Computed values

According to rev-vdW-DF2, SiOSe [Pnma] has an atomic volume of 20.3 Å3/atom.